First-principles data

Calculations on the gas-phase reaction CrBr3 → CrBr2 + Br with CCSD(T)//PBE0-D3(BJ) (remark: the program warned about an electronic state) yield a bond dissociation enthalpy at 298 K of 226.4 kJ/mol.
Calculations on the gas-phase reaction Fe(CO)3 → Fe(CO)2 + CO with CCSD(T)//PBE0-D3(BJ) (remark: a large T1 diagnostic; the program warned about an electronic state) yield a bond dissociation enthalpy at 298 K of 121.8 kJ/mol.